Computed values

- t-HfO<sub>2</sub> (101) slab in vacuum (P42/nmc, 6 cation layers), indexed on a 3.6 × 3.6 × 5.2 Å cell, bare, doped with 1 Nb for Hf and 1 N for O per 45 Å² cell, dopants in the middle layers: one-shot HSE06 on r2SCAN+rVV10 orbitals and geometries (remark: not checked against measurements; the doped film is only metastable) solution energy (taking up monoclinic NbON and giving off monoclinic HfO2) 0.570 eV per Nb